DFT results

- amorphous Al₂O₃ with a surface fluorine density of 7.2 nm⁻², surface Al atom (bonded to 3 O and F, and to F of the adsorbate; 3.2 Å below the adsorbate-free surface's top heavy atom) beside reacted XeF2 (split into Xe (with no bond to the surface) and 2 × F (on Al)), coverage 0.90 per nm²: HSE06 ΔSCF on r²SCAN+rVV10 geometries (remark: its lab check passed, but had no case like this; one small patch, and a learned potential made the glass; the surface is metastable, as it has a lower form; other products may be lower) Al 2p3/2 core-level shift with respect to the substrate line 1.07 eV